Relaxed structures from a DFT study of a Si vacancy near the interface of SiO2 on 4H-SiC(1-100)

They can include metastable forms and reference structures, such as a clean host or a free molecule. Learned potentials proposed many of the starting structures, and made any amorphous part.

A periodic cell (C160H8O138Si223, charge -2, net moment 2 μB), relaxed in HSE06:
529
Lattice="12.3112 10.0772 0 -12.3112 10.0772 0 -0.1149 0.7693 25.09" pbc="T T T"
Si -4.683 5.164 0.205
Si 4.525 5.266 0.184
C -4.543 7.064 0.21
C 7.77 7.068 0.207
C -7.698 7.191 0.166
C 4.61 7.193 0.164
H -9.28 10.009 0.192
H 3.042 10.036 0.192
Si -4.693 15.236 0.203
Si 4.531 15.36 0.187
Si 1.484 5.301 0.318
C 1.489 7.195 0.25
Si 1.479 15.366 0.332
C 1.492 17.25 0.253
Si -1.561 5.143 0.372
C -1.567 7.035 0.382
Si -1.566 15.213 0.376
C -1.565 17.106 0.381
Si 3.055 2.75 1.096
C -3.158 4.536 1.144
Si -9.251 7.758 1.149
Si -6.139 7.784 1.067
Si 3.06 7.761 1.142
Si 6.171 7.764 1.065
Si -6.258 12.741 1.138
Si 3.03 12.859 1.138
C -3.159 14.611 1.143
C 6.076 14.649 1.062
C -6.235 14.652 1.05
Si -0.011 2.641 1.169
Si -3.124 2.691 1.244
C -0.009 4.533 1.178
C 3.027 4.674 1.169
Si 9.217 7.749 1.213
Si -3.095 7.759 1.213
Si -0.028 7.761 1.197
C -9.276 9.603 1.212
C -6.132 9.649 1.166
C -3.11 9.649 1.204
C -0.071 9.639 1.216
C 3.049 9.631 1.212
C 9.192 9.647 1.201
C 6.171 9.653 1.177
Si -0.018 12.722 1.181
Si 6.099 12.766 1.155
C -0.008 14.608 1.191
C 3.039 14.751 1.195
Si -0.028 17.832 1.198
C -0.079 19.708 1.21
Si -3.142 12.761 1.251
C -7.791 12.121 1.787
C 1.523 2.078 2.022
Si -7.73 10.344 2.007
Si 4.597 10.273 2.039
C 1.534 12.162 2.044
C 4.554 12.174 2.016
C -1.571 2.077 2.083
Si -10.801 10.268 2.05
Si -4.654 10.272 2.107
Si -1.587 10.263 2.116
Si 1.505 10.268 2.058
Si 7.667 10.262 2.106
Si 10.727 10.26 2.111
C -4.684 12.16 2.083
C -1.564 12.156 2.089
C 7.634 12.159 2.081
Si -6.198 5.22 2.883
Si -3.127 5.21 2.927
Si 3.051 5.224 2.935
Si 6.117 5.191 2.872
C -6.157 7.113 2.861
C 3.049 7.138 2.919
C 6.166 7.118 2.854
Si -3.133 15.278 2.929
C 3.061 17.205 2.932
Si -0.02 5.195 2.952
C -3.101 7.102 2.96
C -0.024 7.098 2.952
Si -0.025 15.274 2.961
Si 3.051 15.326 2.96
C -3.095 17.18 2.96
C -0.02 17.171 2.954
Si -1.566 2.7 3.84
Si 1.539 2.703 3.792
C -4.665 4.59 3.809
C -1.581 4.588 3.821
C 1.515 4.593 3.839
C 4.595 4.783 3.813
Si -4.647 7.743 3.816
Si -1.562 7.732 3.842
Si 1.519 7.741 3.826
Si 4.61 7.725 3.787
Si 7.668 7.728 3.815
Si -7.7 7.772 3.783
C -10.806 9.621 3.826
C -7.706 9.647 3.797
C 1.504 9.632 3.834
C 4.6 9.629 3.816
Si -4.7 12.77 3.846
Si -1.566 12.777 3.848
Si 1.519 12.78 3.826
Si 4.576 12.783 3.805
Si 7.654 12.781 3.837
C -4.66 14.669 3.808
C -1.577 14.666 3.825
C 4.591 14.671 3.812
Si -1.558 17.805 3.843
Si 1.521 17.823 3.828
C -4.643 9.615 3.855
C -1.572 9.618 3.869
C 7.674 9.62 3.859
C 10.741 9.617 3.865
C 1.517 14.668 3.851
Si -0.016 0.187 4.72
C -0.031 2.082 4.707
Si -9.241 10.261 4.691
Si -6.194 10.309 4.711
Si -3.118 10.269 4.734
Si -0.03 10.26 4.727
Si 3.053 10.254 4.703
Si 6.127 10.256 4.712
Si 9.21 10.256 4.738
C -3.092 12.161 4.72
C -0.018 12.156 4.718
C 3.051 12.152 4.706
C 6.115 12.152 4.696
C 9.2 12.154 4.722
C -9.413 12.089 4.798
C -6.08 12.114 4.792
Si -4.649 5.227 5.587
Si -1.568 5.223 5.596
Si 1.519 5.217 5.61
Si 4.6 5.209 5.589
C -7.709 7.119 5.574
C -4.642 7.114 5.595
C -1.563 7.113 5.616
C 1.516 7.116 5.612
C 4.602 7.129 5.592
C 7.67 7.116 5.596
Si -4.658 15.294 5.584
Si -1.576 15.298 5.6
Si 1.508 15.302 5.62
Si 4.592 15.306 5.583
C -1.561 17.19 5.617
C 1.516 17.193 5.614
Si -6.183 12.77 6.445
Si -0.022 2.701 6.476
C -3.103 4.593 6.482
C -0.037 4.594 6.496
C 3.058 4.595 6.503
Si -9.245 7.741 6.482
Si -3.105 7.747 6.488
Si -0.027 7.739 6.5
Si 3.064 7.738 6.483
Si 6.136 7.741 6.476
Si -6.178 7.75 6.472
C -9.257 9.617 6.485
C -6.182 9.621 6.489
C -3.1 9.633 6.508
C -0.029 9.628 6.503
C 3.047 9.629 6.485
C 6.136 9.632 6.487
C 9.218 9.63 6.509
Si -9.247 12.781 6.473
Si -3.111 12.776 6.49
Si -0.035 12.781 6.485
Si 3.045 12.779 6.471
Si 6.127 12.779 6.458
Si 9.214 12.781 6.49
C -6.184 14.669 6.481
C -3.106 14.671 6.486
C -0.041 14.671 6.502
C 3.056 14.669 6.498
C 6.123 14.665 6.467
Si -3.103 17.817 6.489
Si -0.026 17.82 6.501
C -0.024 19.707 6.5
Si -7.717 10.259 7.348
C -7.716 12.151 7.344
C 4.591 12.152 7.327
C -1.556 2.087 7.395
C 1.497 2.08 7.375
Si -10.792 10.265 7.367
Si -4.648 10.274 7.366
Si -1.564 10.267 7.392
Si 1.507 10.26 7.373
Si 4.591 10.256 7.352
Si 7.676 10.262 7.368
Si 10.759 10.266 7.391
C -4.636 12.162 7.391
C -1.558 12.165 7.401
C 1.499 12.155 7.359
C 7.667 12.156 7.353
C -6.165 7.112 8.247
Si -6.184 15.297 8.232
Si 6.124 15.301 8.23
Si -3.1 5.228 8.256
Si -0.045 5.222 8.274
Si 3.058 5.219 8.278
C -3.099 7.12 8.268
C -0.036 7.116 8.289
C 3.063 7.116 8.276
C 6.148 7.116 8.251
Si -3.103 15.302 8.259
Si -0.05 15.302 8.279
Si 3.056 15.298 8.279
C -3.098 17.197 8.27
C -0.035 17.194 8.29
C 3.065 17.189 8.274
Si 1.488 2.695 9.127
C -4.653 4.593 9.093
Si -7.686 7.733 9.138
Si 1.515 7.74 9.149
Si 4.624 7.729 9.139
Si 7.677 7.746 9.148
Si -4.636 7.75 9.146
C -7.713 9.614 9.125
C -4.628 9.633 9.146
C 4.598 9.614 9.121
C 7.684 9.633 9.143
Si -7.713 12.778 9.078
Si -4.639 12.784 9.131
Si 1.487 12.773 9.122
Si 4.595 12.78 9.073
Si 7.667 12.784 9.114
C -4.651 14.674 9.105
C 1.49 14.663 9.148
Si 1.517 17.82 9.148
Si -1.555 2.711 9.178
C -1.582 4.604 9.207
C 1.49 4.587 9.15
C 4.611 4.593 9.172
Si -1.58 7.748 9.178
C -10.807 9.628 9.155
C -1.553 9.637 9.176
C 1.502 9.628 9.156
C 10.76 9.637 9.174
Si -1.559 12.788 9.183
C -1.583 14.682 9.213
C 4.611 14.668 9.166
Si -1.579 17.825 9.179
C -9.258 12.122 9.915
C 3.055 12.121 9.906
Si -9.248 10.226 10.002
Si 3.061 10.225 10.001
Si -6.18 10.264 9.987
Si -3.094 10.275 10.042
Si 6.131 10.263 9.984
Si 9.221 10.274 10.037
C -6.198 12.146 9.966
C 6.112 12.146 9.951
C -3.106 12.158 10.035
C 9.198 12.157 10.014
C -0.015 2.096 10.111
Si -0.023 10.269 10.079
C -0.011 12.173 10.107
Si -0.019 20.347 10.078
Si -4.661 5.235 10.834
Si -4.66 15.311 10.842
Si 1.482 5.234 10.909
C -7.643 7.112 10.929
C -4.629 7.133 10.934
C 1.518 7.125 10.931
C 4.667 7.113 10.931
C 7.683 7.135 10.937
Si 1.482 15.311 10.909
C 1.519 17.201 10.93
Si 4.649 5.218 10.973
Si -1.594 5.256 11.008
C -1.601 7.15 10.989
Si -1.596 15.334 11.014
Si 4.65 15.297 10.97
C -1.6 17.228 10.991
Si -9.276 12.775 11.603
Si 3.036 12.775 11.598
C 3.032 4.587 11.738
Si -6.241 12.753 11.707
Si 6.07 12.753 11.698
C 3.035 14.662 11.734
C -3.191 4.564 11.775
Si 3.11 7.694 11.767
Si -6.134 7.806 11.825
Si -0.031 7.76 11.802
Si 6.177 7.806 11.824
C -9.235 9.567 11.791
C 3.076 9.567 11.787
C -6.171 9.679 11.759
C -3.088 9.696 11.836
C 6.14 9.68 11.753
C 9.223 9.698 11.83
Si -3.097 12.764 11.796
Si 9.211 12.763 11.78
C -3.191 14.644 11.787
C 6.209 14.625 11.846
Si -0.029 17.838 11.803
Si 3.112 17.773 11.766
Si -0.014 2.751 11.917
C -0.047 4.647 11.92
Si -3.137 7.82 11.866
C -0.017 9.625 11.881
Si -0.011 12.827 11.916
C -6.102 14.626 11.854
C -0.045 14.724 11.923
Si -3.136 17.899 11.866
C -0.017 19.702 11.881
C 1.614 2.053 12.649
Si -7.718 10.281 12.642
Si 4.594 10.28 12.637
C 1.617 12.128 12.644
C -7.796 12.171 12.587
C -4.705 12.201 12.636
C 4.517 12.17 12.578
C 7.605 12.201 12.624
C -1.577 2.088 12.708
Si -10.74 10.224 12.679
Si 1.572 10.222 12.678
Si -4.661 10.335 12.662
Si 7.651 10.335 12.656
C -1.57 12.165 12.716
Si -1.548 10.293 12.785
Si 10.763 10.294 12.781
O -3.615 4.941 13.13
O -3.617 15.022 13.142
O 3.274 6.923 13.223
O 3.28 16.999 13.221
O -0.079 7.101 13.304
O -0.075 17.177 13.305
Si 2.98 5.334 13.436
Si 2.986 15.41 13.433
O -5.923 7.507 13.457
O 6.386 7.512 13.457
O -3.339 7.569 13.501
Si -5.158 14.522 13.508
Si 7.156 14.523 13.502
O -3.339 17.651 13.501
Si 0.075 5.505 13.6
Si 0.083 15.582 13.605
H -1.648 2.476 13.732
H -1.629 12.551 13.742
O 2.119 2.524 13.933
O 2.124 12.601 13.926
O -4.994 12.914 13.875
O 7.317 12.912 13.864
H -7.681 9.832 14.049
H 4.633 9.834 14.044
Si -8.553 12.858 14.112
Si 3.762 12.857 14.106
O 1.555 5.248 14.181
O -10.584 9.726 14.216
O -4.698 9.731 14.18
O 1.732 9.723 14.214
O 7.611 9.735 14.175
O 1.564 15.323 14.181
O 3.989 4.406 14.318
Si -4.651 8.105 14.324
Si 7.658 8.11 14.322
O 3.998 14.481 14.311
O -1.488 9.836 14.363
O 10.82 9.837 14.36
O -5.67 5.116 14.845
O -0.933 5.089 14.792
O -5.687 15.196 14.844
O -0.913 15.17 14.809
O -8.118 12.172 15.482
O 4.191 12.17 15.478
O 2.796 7.753 15.745
Si 1.767 9.012 15.658
O 2.79 17.831 15.741
Si 1.762 19.091 15.658
O -4.649 7.837 15.921
O 7.658 7.84 15.918
Si -1.121 9.427 15.889
Si -1.125 19.503 15.885
O 0.242 8.542 15.96
O 0.238 18.619 15.959
O -1.301 3.103 16.449
Si -0.984 4.687 16.354
O -7.237 6.422 16.439
Si -0.966 14.767 16.372
Si -6.206 15.246 16.366
Si 6.105 15.249 16.362
O 5.081 6.423 16.455
O -1.284 13.184 16.461
O -2.349 8.695 16.609
O -2.35 18.765 16.604
O -10.023 10.107 16.745
O 2.293 10.108 16.742
Si -8.321 7.539 16.822
Si 3.993 7.54 16.829
O -0.793 10.71 16.794
O 11.51 10.709 16.791
Si -8.117 12.928 16.911
Si 4.199 12.926 16.907
O 5.484 13.875 16.946
O -6.833 13.879 16.959
O 2.948 3.861 17.095
O 0.442 4.936 17.116
O -2.194 5.451 17.081
O -7.682 9.037 17.077
O 4.632 9.037 17.082
O 2.957 13.938 17.105
O 0.455 15.011 17.147
O -2.177 15.534 17.096
O -4.896 5.286 17.25
Si -3.801 8.365 17.236
Si 8.509 8.363 17.233
O -4.88 15.35 17.232
Si -0.622 2.046 17.467
Si -0.61 12.121 17.475
O 0.925 2.439 17.706
Si -8.714 10.159 17.709
Si 3.6 10.159 17.71
O 0.939 12.508 17.717
Si 1.522 3.94 17.827
Si 1.536 14.008 17.849
O -8.128 11.657 17.921
O 4.191 11.656 17.918
Si -3.521 5.54 18.002
O -4.53 9.644 17.97
O 7.787 9.646 17.967
Si -3.516 15.614 18.001
O 3.266 7.124 18.219
O 3.267 17.196 18.212
O -3.633 7.148 18.328
O -3.641 17.222 18.324
O -1.284 2.152 18.925
O -1.27 12.227 18.934
O -3.445 4.372 19.14
O -3.443 14.446 19.137
O -9.107 9.607 19.18
O 3.201 9.613 19.181
O 1.785 4.366 19.355
O 1.813 14.41 19.384
Si -4.305 10.215 19.51
Si 8.015 10.211 19.508
Si -8.965 8.03 19.553
Si 3.338 8.036 19.559
O -2.735 9.814 19.646
O 9.584 9.799 19.645
O -4.438 11.877 19.782
O 7.881 11.874 19.781
O -7.488 7.782 20.138
O 4.813 7.792 20.154
O -0.614 8.206 20.339
Si -3.772 13.343 20.314
Si 8.542 13.342 20.314
O -0.601 18.271 20.365
Si -1.039 2.19 20.528
O 2.078 7.642 20.455
O -5.311 9.326 20.473
O 7.003 9.328 20.468
Si -1.04 12.262 20.538
O 2.09 17.712 20.456
Si -1.647 9.399 20.764
Si -1.636 19.474 20.767
Si 1.187 4.388 20.858
Si 1.208 14.434 20.884
O 0.18 3.128 20.993
O 0.368 5.785 21.028
O 11.526 10.753 21.048
O 0.185 13.19 21.016
O 0.407 15.84 21.05
O -2.418 2.816 21.085
Si 0.607 7.388 21.067
Si -6.212 8.081 21.083
Si 6.102 8.084 21.081
O -0.794 10.75 21.061
O -2.42 12.895 21.085
Si 0.626 17.448 21.079
O 6.926 6.695 21.247
O -5.388 6.69 21.258
O -4.541 14.283 21.422
O 7.767 14.275 21.426
O 2.414 4.219 21.916
O -2.629 8.968 21.958
O 9.692 8.981 21.966
O 2.43 14.231 21.958
Si -4.519 5.658 22.176
Si -4.517 15.742 22.171
O -3.077 6.428 22.345
O -3.074 16.517 22.337
O -6.851 8.356 22.527
O 5.483 8.37 22.533
O 0.619 7.947 22.564
O 0.652 17.982 22.584
Si -2.937 7.884 23.085
O -9.373 9.003 23.15
O 2.937 8.976 23.131
Si -2.929 17.967 23.086
Si 2.703 4.554 23.483
Si 2.74 14.588 23.512
Si 4.471 8.935 23.639
Si -7.832 8.958 23.643
O -4.992 5.465 23.724
Si 1.408 8.806 23.666
O -11.567 10.297 23.7
O 0.779 10.32 23.71
O -7.311 10.508 23.749
O -4.986 15.563 23.714
Si 1.413 18.879 23.676
O 4.076 5.431 23.752
O 4.965 10.5 23.759
O 4.089 15.496 23.766
O 1.438 5.507 23.877
O -4.314 8.21 23.917
O 8.012 8.236 23.923
O -4.627 10.932 23.87
O -1.803 10.938 23.916
O 10.479 10.933 23.913
O 7.642 10.974 23.883
O 1.453 15.493 23.922
H -1.639 5.503 24.049
O -1.666 8.108 24.064
H -1.624 15.574 24.052
O -1.654 18.177 24.063
O 2.726 3.3 24.51
Si -0.343 1.031 24.59
Si -0.323 11.117 24.594
Si -6.101 11.211 24.573
Si 6.17 11.194 24.581
Si -3.229 11.275 24.629
Si 9.064 11.278 24.629
O 2.86 13.339 24.579
O -6.186 12.826 24.705
O -0.132 2.649 24.777
O -0.086 12.733 24.789
O 5.959 12.802 24.765
O -3.202 12.893 24.838
O 9.072 12.898 24.833
